formula & symmetry & method & result \\
\hline
Lu$_2$S$_2$BrI & Pmm2, no. 25 & r2SCAN+D3(BJ) & volume 30.0 Å³ per atom \\
Al$_3$AgSc$_3$Ge$_2$ & P$\bar{6}$2m, no. 189 & DFT-PBEsol & elastic constant C33 169.8 GPa; elastic constant C44 73.18 GPa; Poisson's ratio (Hill average) 0.263; longitudinal speed of sound in a polycrystal 5.900 km/s; transverse speed of sound in a polycrystal 3.344 km/s; elastic Debye temperature 425.4 K \\